Calculated properties

Within r2SCAN+SOC, Pd5Ge (palladium germanide) in R32 (same cell size and shape as Pd5Sn) is found to have a calculated band-gap energy of 0.00 eV.

Within r²SCAN, the Ta-W-Ru compound Ta2W4Ru in R-3m is found to have an electronic density of states near the Fermi level (within about 0.2 eV) of 0.514 states/eV per atom.